Cu2O (space group Pn-3m), N on O's site, in its lowest form at each charge by DFT-HSE06 (remark: the supercell may bias an open shell's anisotropy; not checked against measurements) -> ΔE^f (q = 0, hydrostatic, ΔV/V$_0$ = -1.5%) -18 meV, ΔE^f (q = 0, hydrostatic, ΔV/V$_0$ = +1.5%) 18 meV, E$_f$(ε) − E$_f$(0) for charge state q = 0, biaxial strain ε = -2% in the (001) plane, most favorable orientation -41 meV, E$_f$(ε) − E$_f$(0) for charge state q = 0, biaxial strain ε = +2% in the (001) plane, most favorable orientation -59 meV, E$_{form}$(ε = -1%) − E$_{form}$(ε = 0), uniaxial σ ∥ [110], q = 0, lowest-energy orientation -13 meV, E$_{form}$(ε = +1%) − E$_{form}$(ε = 0), uniaxial σ ∥ [110], q = 0, lowest-energy orientation -10 meV
monoclinic ZrO2 (space group P21/c), C on O's site next to a vacancy of O, in its lowest form at each charge by DFT-HSE06 (remark: not checked against measurements) -> ΔE^f (q = 0, hydrostatic, ΔV/V$_0$ = -1.5%) 89 meV, ΔE^f (q = 0, hydrostatic, ΔV/V$_0$ = +1.5%) -74 meV, ΔE$_{form}$ (-2% biaxial strain, (001) plane, q = 0) 86 meV, ΔE$_{form}$ (+2% biaxial strain, (001) plane, q = 0) -124 meV, change in defect formation energy at -1% strain under uniaxial stress along [100], charge state 0 32 meV, change in defect formation energy at +1% strain under uniaxial stress along [100], charge state 0 -31 meV
ZrSiO$_4$ (space group I4$_1$/amd), La$_{Zr}$ center, lowest-energy configuration for each charge state by DFT-HSE06 (remark: the supercell may bias an open shell's anisotropy; not checked against measurements) -> shift of the defect formation energy on -1.5% hydrostatic volume change, q = +1, Fermi level pinned at the valence band maximum 394 meV, shift of the defect formation energy on +1.5% hydrostatic volume change, q = +1, Fermi level pinned at the valence band maximum -388 meV, E$_{form}$(ε$_{biax}$ = -2%) − E$_{form}$(ε$_{biax}$ = 0), (001) plane, q = +1, E$_F$ = E$_V$ 648 meV, E$_{form}$(ε$_{biax}$ = +2%) − E$_{form}$(ε$_{biax}$ = 0), (001) plane, q = +1, E$_F$ = E$_V$ -555 meV, formation enthalpy change of the defect in charge state +1 with uniaxial loading along [100] to -1% strain, preferred orientation, Fermi energy at the valence-band edge 143 meV, formation enthalpy change of the defect in charge state +1 with uniaxial loading along [100] to +1% strain, preferred orientation, Fermi energy at the valence-band edge -150 meV
InGaZnO$_4$ (space group P2/m), Sc$_{Ga}$ center, cation-ordered supercell, global-minimum configuration found per charge state by DFT-HSE06 (remark: not checked against measurements) -> ΔE^f (q = 0, hydrostatic, ΔV/V$_0$ = -1.5%) 100 meV, ΔE^f (q = 0, hydrostatic, ΔV/V$_0$ = +1.5%) -97 meV, ΔE$_{form}$ (-2% biaxial strain, (001) plane, q = 0) 94 meV, ΔE$_{form}$ (+2% biaxial strain, (001) plane, q = 0) -51 meV, change in defect formation energy at -1% strain under uniaxial stress along [100], charge state 0 0 meV, change in defect formation energy at +1% strain under uniaxial stress along [100], charge state 0 0 meV
C (space group Fd-3m), Os on C's site, in its lowest form at each charge by DFT-HSE06 -> shift of the defect formation energy on -1.5% hydrostatic volume change, q = -1, Fermi level pinned at the valence band maximum 636 meV, shift of the defect formation energy on +1.5% hydrostatic volume change, q = -1, Fermi level pinned at the valence band maximum -620 meV, change in defect formation energy at -2% biaxial strain in the (001) plane, most favorable orientation, charge state -1, Fermi level at the VBM 1340 meV, formation enthalpy change of the defect in charge state -1 with uniaxial loading along [110] to -1% strain, preferred orientation, Fermi energy at the valence-band edge 292 meV, formation enthalpy change of the defect in charge state -1 with uniaxial loading along [110] to +1% strain, preferred orientation, Fermi energy at the valence-band edge -454 meV
AlN, Au$_{Al}$ center, lowest-energy configuration for each charge state by DFT-HSE06 (remark: not checked against measurements) -> shift of the defect formation energy on -1.5% hydrostatic volume change, q = -1, Fermi level pinned at the valence band maximum 203 meV, shift of the defect formation energy on +1.5% hydrostatic volume change, q = -1, Fermi level pinned at the valence band maximum -198 meV, E$_{form}$(ε$_{biax}$ = -2%) − E$_{form}$(ε$_{biax}$ = 0), (001) plane, q = -1, E$_F$ = E$_V$ 624 meV, E$_{form}$(ε$_{biax}$ = +2%) − E$_{form}$(ε$_{biax}$ = 0), (001) plane, q = -1, E$_F$ = E$_V$ -657 meV, formation enthalpy change of the defect in charge state -1 with uniaxial loading along [100] to -1% strain, preferred orientation, Fermi energy at the valence-band edge 113 meV, formation enthalpy change of the defect in charge state -1 with uniaxial loading along [100] to +1% strain, preferred orientation, Fermi energy at the valence-band edge -124 meV
Ru, Cu$_{Ru}$ center by DFT-PBEsol (remark: this method missed its lab check) -> change in defect formation energy at -1.5% volumetric strain under hydrostatic deformation -44 meV, change in defect formation energy at +1.5% volumetric strain under hydrostatic deformation 37 meV, strain-induced change in formation energy, (001) biaxial strain of -2% -129 meV, strain-induced change in formation energy, (001) biaxial strain of +2% 64 meV, ΔE$_f$ at -1% strain under uniaxial stress along [100] -23 meV, ΔE$_f$ at +1% strain under uniaxial stress along [100] 14 meV
GaN, O$_{i}$ center, lowest-energy configuration for each charge state by DFT-HSE06 (remark: not checked against measurements) -> ΔE^f (q = 0, hydrostatic, ΔV/V$_0$ = -1.5%) 198 meV, ΔE^f (q = 0, hydrostatic, ΔV/V$_0$ = +1.5%) -192 meV, ΔE$_{form}$ (-2% biaxial strain, (001) plane, q = 0) 159 meV, ΔE$_{form}$ (+2% biaxial strain, (001) plane, q = 0) -419 meV, E$_{form}$(ε = -1%) − E$_{form}$(ε = 0), uniaxial σ ∥ [100], q = 0, lowest-energy orientation -1 meV, E$_{form}$(ε = +1%) − E$_{form}$(ε = 0), uniaxial σ ∥ [100], q = 0, lowest-energy orientation -70 meV
cubic Sc$_2$O$_3$, Al$_{Sc}$ center, lowest-energy configuration for each charge state by DFT-HSE06 (remark: the supercell may bias an open shell's anisotropy; not checked against measurements) -> shift of the defect formation energy on -1.5% hydrostatic volume change, q = +1, Fermi level pinned at the valence band maximum -105 meV, shift of the defect formation energy on +1.5% hydrostatic volume change, q = +1, Fermi level pinned at the valence band maximum 99 meV, change in defect formation energy at -2% biaxial strain in the (001) plane, most favorable orientation, charge state +1, Fermi level at the VBM -184 meV, change in defect formation energy at +2% biaxial strain in the (001) plane, most favorable orientation, charge state +1, Fermi level at the VBM 172 meV, formation enthalpy change of the defect in charge state +1 with uniaxial loading along [110] to -1% strain, preferred orientation, Fermi energy at the valence-band edge -33 meV, formation enthalpy change of the defect in charge state +1 with uniaxial loading along [110] to +1% strain, preferred orientation, Fermi energy at the valence-band edge 24 meV
α-quartz SiO$_2$ (space group P3$_2$21), B$_{Si}$–P$_{Si}$ complex, lowest-energy configuration for each charge state by DFT-HSE06 (remark: not checked against measurements) -> ΔE^f (q = 0, hydrostatic, ΔV/V$_0$ = -1.5%) -47 meV, ΔE^f (q = 0, hydrostatic, ΔV/V$_0$ = +1.5%) 45 meV, ΔE$_{form}$ (-2% biaxial strain, (001) plane, q = 0) -129 meV, ΔE$_{form}$ (+2% biaxial strain, (001) plane, q = 0) 104 meV, E$_{form}$(ε = -1%) − E$_{form}$(ε = 0), uniaxial σ ∥ [100], q = 0, lowest-energy orientation -39 meV, E$_{form}$(ε = +1%) − E$_{form}$(ε = 0), uniaxial σ ∥ [100], q = 0, lowest-energy orientation 10 meV
HfZrO4 (space group Pc), W on Hf's site next to interstitial H, an ordered alloy, in its lowest form at each charge by DFT-HSE06 (remark: the supercell may bias an open shell's anisotropy; not checked against measurements) -> ΔE^f (q = 0, hydrostatic, ΔV/V$_0$ = -1.5%) -41 meV, ΔE^f (q = 0, hydrostatic, ΔV/V$_0$ = +1.5%) 44 meV, ΔE$_{form}$ (-2% biaxial strain, (001) plane, q = 0) -15 meV, ΔE$_{form}$ (+2% biaxial strain, (001) plane, q = 0) 14 meV, change in defect formation energy at -1% strain under uniaxial stress along [100], charge state 0 -18 meV, change in defect formation energy at +1% strain under uniaxial stress along [100], charge state 0 15 meV
Si, Cu$_{Si}$ center, lowest-energy configuration for each charge state by DFT-HSE06 (remark: the spin is unsure) -> ΔE^f (q = 0, hydrostatic, ΔV/V$_0$ = -1.5%) -31 meV, ΔE^f (q = 0, hydrostatic, ΔV/V$_0$ = +1.5%) 25 meV, E$_f$(ε) − E$_f$(0) for charge state q = 0, biaxial strain ε = -2% in the (001) plane, most favorable orientation -367 meV, E$_f$(ε) − E$_f$(0) for charge state q = 0, biaxial strain ε = +2% in the (001) plane, most favorable orientation -184 meV, E$_{form}$(ε = -1%) − E$_{form}$(ε = 0), uniaxial σ ∥ [110], q = 0, lowest-energy orientation -133 meV
InP, N$_{P}$–V$_{In}$ complex, lowest-energy configuration for each charge state by DFT-HSE06 -> shift of the defect formation energy on -1.5% hydrostatic volume change, q = -3, Fermi level pinned at the valence band maximum -225 meV, shift of the defect formation energy on +1.5% hydrostatic volume change, q = -3, Fermi level pinned at the valence band maximum 195 meV, change in defect formation energy at -2% biaxial strain in the (001) plane, most favorable orientation, charge state -3, Fermi level at the VBM -533 meV, change in defect formation energy at +2% biaxial strain in the (001) plane, most favorable orientation, charge state -3, Fermi level at the VBM -168 meV, formation enthalpy change of the defect in charge state -3 with uniaxial loading along [110] to -1% strain, preferred orientation, Fermi energy at the valence-band edge -243 meV, formation enthalpy change of the defect in charge state -3 with uniaxial loading along [110] to +1% strain, preferred orientation, Fermi energy at the valence-band edge -58 meV
β-Ga$_2$O$_3$ (space group C2/m), Cu$_{Ga}$ center, lowest-energy configuration for each charge state by DFT-HSE06 (remark: the supercell may bias an open shell's anisotropy; not checked against measurements) -> shift of the defect formation energy on -1.5% hydrostatic volume change, q = +1, Fermi level pinned at the valence band maximum 15 meV, shift of the defect formation energy on +1.5% hydrostatic volume change, q = +1, Fermi level pinned at the valence band maximum -17 meV, E$_{form}$(ε$_{biax}$ = -2%) − E$_{form}$(ε$_{biax}$ = 0), (001) plane, q = +1, E$_F$ = E$_V$ 100 meV, E$_{form}$(ε$_{biax}$ = +2%) − E$_{form}$(ε$_{biax}$ = 0), (001) plane, q = +1, E$_F$ = E$_V$ -50 meV, ΔE^f (q = +1, E$_F$ = E$_v$, σ ∥ [100], ε = -1%) 34 meV, ΔE^f (q = +1, E$_F$ = E$_v$, σ ∥ [100], ε = +1%) -35 meV
4H-SiC (space group P63mc), Y on Si's site, in its lowest form at each charge by DFT-HSE06 (remark: not checked against measurements) -> shift of the defect formation energy on -1.5% hydrostatic volume change, q = -1, Fermi level pinned at the valence band maximum 327 meV, shift of the defect formation energy on +1.5% hydrostatic volume change, q = -1, Fermi level pinned at the valence band maximum -319 meV, E$_{form}$(ε$_{biax}$ = -2%) − E$_{form}$(ε$_{biax}$ = 0), (001) plane, q = -1, E$_F$ = E$_V$ 785 meV, E$_{form}$(ε$_{biax}$ = +2%) − E$_{form}$(ε$_{biax}$ = 0), (001) plane, q = -1, E$_F$ = E$_V$ -987 meV, formation enthalpy change of the defect in charge state -1 with uniaxial loading along [100] to -1% strain, preferred orientation, Fermi energy at the valence-band edge 102 meV, formation enthalpy change of the defect in charge state -1 with uniaxial loading along [100] to +1% strain, preferred orientation, Fermi energy at the valence-band edge -217 meV
Ta (space group Im$\bar{3}$m), Cu$_{Ta}$ center by DFT-PBEsol (remark: this method missed its lab check) -> change in defect formation energy at -1.5% volumetric strain under hydrostatic deformation -105 meV, change in defect formation energy at +1.5% volumetric strain under hydrostatic deformation 98 meV, strain-induced change in formation energy, (110) biaxial strain of -2% -168 meV, strain-induced change in formation energy, (110) biaxial strain of +2% 92 meV, ΔE$_f$ at -1% strain under uniaxial stress along [100] -22 meV, ΔE$_f$ at +1% strain under uniaxial stress along [100] 14 meV
Pt, Ag$_{Pt}$ center by DFT-PBEsol (remark: this method missed its lab check) -> change in defect formation energy at -1.5% volumetric strain under hydrostatic deformation 26 meV, change in defect formation energy at +1.5% volumetric strain under hydrostatic deformation -28 meV, strain-induced change in formation energy, (111) biaxial strain of -2% 36 meV, strain-induced change in formation energy, (111) biaxial strain of +2% -17 meV, ΔE$_f$ at -1% strain under uniaxial stress along [100] 3 meV, ΔE$_f$ at +1% strain under uniaxial stress along [100] -3 meV
MgO (space group Fm-3m), Fe on Mg's site, in its lowest form at each charge by DFT-HSE06 (remark: the supercell may bias an open shell's anisotropy; not checked against measurements) -> shift of the defect formation energy on -1.5% hydrostatic volume change, q = -1, Fermi level pinned at the valence band maximum 78 meV, shift of the defect formation energy on +1.5% hydrostatic volume change, q = -1, Fermi level pinned at the valence band maximum -77 meV, change in defect formation energy at -2% biaxial strain in the (001) plane, most favorable orientation, charge state -1, Fermi level at the VBM 80 meV, change in defect formation energy at +2% biaxial strain in the (001) plane, most favorable orientation, charge state -1, Fermi level at the VBM -179 meV, formation enthalpy change of the defect in charge state -1 with uniaxial loading along [110] to -1% strain, preferred orientation, Fermi energy at the valence-band edge -2 meV, formation enthalpy change of the defect in charge state -1 with uniaxial loading along [110] to +1% strain, preferred orientation, Fermi energy at the valence-band edge -80 meV
hcp Co (space group P63/mmc), Sb on Co's site by RPBE (remark: this method missed its lab check) -> change in defect formation energy at -1.5% volumetric strain under hydrostatic deformation 161 meV, change in defect formation energy at +1.5% volumetric strain under hydrostatic deformation -158 meV, strain-induced change in formation energy, (001) biaxial strain of -2% 295 meV, strain-induced change in formation energy, (001) biaxial strain of +2% -296 meV, ΔE$_f$ at -1% strain under uniaxial stress along [100] 41 meV, ΔE$_f$ at +1% strain under uniaxial stress along [100] -42 meV
B20 CoSi, Cd$_{Co}$ center by DFT-PBEsol (remark: not checked against measurements) -> change in defect formation energy at -1.5% volumetric strain under hydrostatic deformation 266 meV, change in defect formation energy at +1.5% volumetric strain under hydrostatic deformation -258 meV, strain-induced change in formation energy, (001) biaxial strain of -2% 445 meV, strain-induced change in formation energy, (001) biaxial strain of +2% -404 meV, ΔE$_f$ at -1% strain under uniaxial stress along [100] 78 meV, ΔE$_f$ at +1% strain under uniaxial stress along [100] -75 meV
rutile GeO2 (space group P42/mnm), Ru on Ge's site, in its lowest form at each charge by DFT-HSE06 (remark: the supercell may bias an open shell's anisotropy; not checked against measurements) -> ΔE^f (q = 0, hydrostatic, ΔV/V$_0$ = -1.5%) 91 meV, ΔE^f (q = 0, hydrostatic, ΔV/V$_0$ = +1.5%) -84 meV, ΔE$_{form}$ (-2% biaxial strain, (001) plane, q = 0) 81 meV, ΔE$_{form}$ (+2% biaxial strain, (001) plane, q = 0) -22 meV, change in defect formation energy at -1% strain under uniaxial stress along [100], charge state 0 7 meV, change in defect formation energy at +1% strain under uniaxial stress along [100], charge state 0 -7 meV
rhombohedral LaAlO3 (space group R-3c), vacancy of O next to a vacancy of O, in its lowest form at each charge by DFT-HSE06 (remark: rough, as the host's stress is far from linear; not checked against measurements) -> ΔE^f (q = 0, hydrostatic, ΔV/V$_0$ = -1.5%) -47 meV, ΔE^f (q = 0, hydrostatic, ΔV/V$_0$ = +1.5%) 33 meV, ΔE$_{form}$ (+2% biaxial strain, (001) plane, q = 0) 40 meV, E$_{form}$(ε = -1%) − E$_{form}$(ε = 0), uniaxial σ ∥ [100], q = 0, lowest-energy orientation -46 meV, E$_{form}$(ε = +1%) − E$_{form}$(ε = 0), uniaxial σ ∥ [100], q = 0, lowest-energy orientation -5 meV
monoclinic HfO$_2$ (space group P2$_1$/c), N$_{O}$–Cu$_{i}$ complex, lowest-energy configuration for each charge state by DFT-HSE06 (remark: the supercell may bias an open shell's anisotropy; not checked against measurements) -> shift of the defect formation energy on -1.5% hydrostatic volume change, q = +1, Fermi level pinned at the valence band maximum 139 meV, shift of the defect formation energy on +1.5% hydrostatic volume change, q = +1, Fermi level pinned at the valence band maximum -151 meV, E$_{form}$(ε$_{biax}$ = -2%) − E$_{form}$(ε$_{biax}$ = 0), (001) plane, q = +1, E$_F$ = E$_V$ 334 meV, E$_{form}$(ε$_{biax}$ = +2%) − E$_{form}$(ε$_{biax}$ = 0), (001) plane, q = +1, E$_F$ = E$_V$ -316 meV, ΔE^f (q = +1, E$_F$ = E$_v$, σ ∥ [100], ε = -1%) 70 meV, ΔE^f (q = +1, E$_F$ = E$_v$, σ ∥ [100], ε = +1%) -73 meV
Al, Re$_{Al}$ center by DFT-PBEsol (remark: this method missed its lab check) -> change in defect formation energy at -1.5% volumetric strain under hydrostatic deformation -66 meV, change in defect formation energy at +1.5% volumetric strain under hydrostatic deformation 69 meV, strain-induced change in formation energy, (111) biaxial strain of -2% -101 meV, strain-induced change in formation energy, (111) biaxial strain of +2% 100 meV, ΔE$_f$ at -1% strain under uniaxial stress along [100] -10 meV, ΔE$_f$ at +1% strain under uniaxial stress along [100] 19 meV
Ge, Mn$_{i}$ center, lowest-energy configuration for each charge state by DFT-HSE06 -> shift of the defect formation energy on -1.5% hydrostatic volume change, q = +1, Fermi level pinned at the valence band maximum 84 meV, shift of the defect formation energy on +1.5% hydrostatic volume change, q = +1, Fermi level pinned at the valence band maximum -82 meV, change in defect formation energy at -2% biaxial strain in the (001) plane, most favorable orientation, charge state +1, Fermi level at the VBM 217 meV, change in defect formation energy at +2% biaxial strain in the (001) plane, most favorable orientation, charge state +1, Fermi level at the VBM 4 meV, formation enthalpy change of the defect in charge state +1 with uniaxial loading along [110] to -1% strain, preferred orientation, Fermi energy at the valence-band edge 92 meV, formation enthalpy change of the defect in charge state +1 with uniaxial loading along [110] to +1% strain, preferred orientation, Fermi energy at the valence-band edge -1 meV
theta-Al$_2$O$_3$ (space group C2/m), N$_{O}$–V$_{Al}$ complex, lowest-energy configuration for each charge state by DFT-HSE06 (remark: the supercell may bias an open shell's anisotropy; not checked against measurements) -> shift of the defect formation energy on -1.5% hydrostatic volume change, q = +1, Fermi level pinned at the valence band maximum 26 meV, shift of the defect formation energy on +1.5% hydrostatic volume change, q = +1, Fermi level pinned at the valence band maximum -38 meV, E$_{form}$(ε$_{biax}$ = -2%) − E$_{form}$(ε$_{biax}$ = 0), (001) plane, q = +1, E$_F$ = E$_V$ -204 meV, E$_{form}$(ε$_{biax}$ = +2%) − E$_{form}$(ε$_{biax}$ = 0), (001) plane, q = +1, E$_F$ = E$_V$ 153 meV, ΔE^f (q = +1, E$_F$ = E$_v$, σ ∥ [100], ε = -1%) -41 meV, ΔE^f (q = +1, E$_F$ = E$_v$, σ ∥ [100], ε = +1%) 44 meV
β-Si$_3$N$_4$, As$_{N}$ center, lowest-energy configuration for each charge state by DFT-HSE06 (remark: not checked against measurements) -> ΔE^f (q = 0, hydrostatic, ΔV/V$_0$ = -1.5%) 299 meV, ΔE^f (q = 0, hydrostatic, ΔV/V$_0$ = +1.5%) -302 meV, ΔE$_{form}$ (-2% biaxial strain, (001) plane, q = 0) 548 meV, ΔE$_{form}$ (+2% biaxial strain, (001) plane, q = 0) -577 meV, E$_{form}$(ε = -1%) − E$_{form}$(ε = 0), uniaxial σ ∥ [100], q = 0, lowest-energy orientation -84 meV, E$_{form}$(ε = +1%) − E$_{form}$(ε = 0), uniaxial σ ∥ [100], q = 0, lowest-energy orientation -219 meV
GaAs, Sn$_{As}$ center, lowest-energy configuration for each charge state by DFT-HSE06 -> shift of the defect formation energy on -1.5% hydrostatic volume change, q = -1, Fermi level pinned at the valence band maximum 88 meV, shift of the defect formation energy on +1.5% hydrostatic volume change, q = -1, Fermi level pinned at the valence band maximum -87 meV, change in defect formation energy at -2% biaxial strain in the (001) plane, most favorable orientation, charge state -1, Fermi level at the VBM 52 meV, change in defect formation energy at +2% biaxial strain in the (001) plane, most favorable orientation, charge state -1, Fermi level at the VBM -274 meV, formation enthalpy change of the defect in charge state -1 with uniaxial loading along [110] to -1% strain, preferred orientation, Fermi energy at the valence-band edge -26 meV, formation enthalpy change of the defect in charge state -1 with uniaxial loading along [110] to +1% strain, preferred orientation, Fermi energy at the valence-band edge -67 meV
L12 Al3Sc (space group Pm-3m), Co on Sc's site by DFT-PBEsol (remark: not checked against measurements) -> change in defect formation energy at -1.5% volumetric strain under hydrostatic deformation -58 meV, change in defect formation energy at +1.5% volumetric strain under hydrostatic deformation 52 meV, change in defect formation energy at -2% biaxial strain in the (001) plane, most favorable orientation -267 meV, change in defect formation energy at +2% biaxial strain in the (001) plane, most favorable orientation 12 meV, formation enthalpy change with uniaxial loading along [100] to -1% strain, for the preferred defect orientation -52 meV, formation enthalpy change with uniaxial loading along [100] to +1% strain, for the preferred defect orientation -31 meV
bixbyite In$_2$O$_3$, Ge$_{In}$–F$_{i}$ complex, lowest-energy configuration for each charge state by DFT-HSE06 (remark: not checked against measurements) -> ΔE^f (q = 0, hydrostatic, ΔV/V$_0$ = -1.5%) -72 meV, ΔE^f (q = 0, hydrostatic, ΔV/V$_0$ = +1.5%) 66 meV, E$_f$(ε) − E$_f$(0) for charge state q = 0, biaxial strain ε = -2% in the (001) plane, most favorable orientation -103 meV, E$_f$(ε) − E$_f$(0) for charge state q = 0, biaxial strain ε = +2% in the (001) plane, most favorable orientation 88 meV, E$_{form}$(ε = -1%) − E$_{form}$(ε = 0), uniaxial σ ∥ [110], q = 0, lowest-energy orientation -61 meV, E$_{form}$(ε = +1%) − E$_{form}$(ε = 0), uniaxial σ ∥ [110], q = 0, lowest-energy orientation -35 meV
C54 TiSi$_2$, Sb$_{Si}$ center by DFT-PBEsol (remark: not checked against measurements) -> change in defect formation energy at -1.5% volumetric strain under hydrostatic deformation 135 meV, change in defect formation energy at +1.5% volumetric strain under hydrostatic deformation -131 meV, strain-induced change in formation energy, (001) biaxial strain of -2% 320 meV, strain-induced change in formation energy, (001) biaxial strain of +2% -297 meV, ΔE$_f$ at -1% strain under uniaxial stress along [100] 73 meV, ΔE$_f$ at +1% strain under uniaxial stress along [100] -71 meV
ZnO, N$_{i}$ center, lowest-energy configuration for each charge state by DFT-HSE06 (remark: not checked against measurements) -> shift of the defect formation energy on -1.5% hydrostatic volume change, q = +1, Fermi level pinned at the valence band maximum 207 meV, shift of the defect formation energy on +1.5% hydrostatic volume change, q = +1, Fermi level pinned at the valence band maximum -202 meV, E$_{form}$(ε$_{biax}$ = -2%) − E$_{form}$(ε$_{biax}$ = 0), (001) plane, q = +1, E$_F$ = E$_V$ 313 meV, E$_{form}$(ε$_{biax}$ = +2%) − E$_{form}$(ε$_{biax}$ = 0), (001) plane, q = +1, E$_F$ = E$_V$ -332 meV, formation enthalpy change of the defect in charge state +1 with uniaxial loading along [100] to -1% strain, preferred orientation, Fermi energy at the valence-band edge 44 meV, formation enthalpy change of the defect in charge state +1 with uniaxial loading along [100] to +1% strain, preferred orientation, Fermi energy at the valence-band edge -39 meV